Computed values

a shorted capacitor of polar (Pca21) Hf0.5Zr0.5O2 (001) between VO2-ended SrVO3(001) electrodes, 8 cation planes thick, ordered alloy, cubic perovskite SrVO3 strained to fit the film, abrupt single-domain model, polarization counted from cubic fluorite / PBEsol with a finer k-mesh on r2SCAN+rVV10 geometries (remark: the same calculation in r2SCAN+rVV10 missed its lab check; the electrode is strained by up to 6.8%; an electrode reconstructed; sensitive to spin; includes any change in the interface's bonding) / n-type SBH difference between polarization states (away from minus toward the electrode) -0.36 eV
shorted FeCAP made of (001)-oriented Pca21 Hf0.5Zr0.5O2 and W(110) electrodes, 8 cation planes thick, ordered alloy, bcc W strained to fit the film, abrupt single-domain model, polarization counted from cubic fluorite, with Zr in place of all the outermost cations at its top interface, at the top electrode / r2SCAN+rVV10 (remark: this method missed its lab check; includes any change in the interface's bonding) / n-type SBH difference between polarization states (away from minus toward the electrode) -0.51 eV / effective screening length of the electrodes -0.038 Å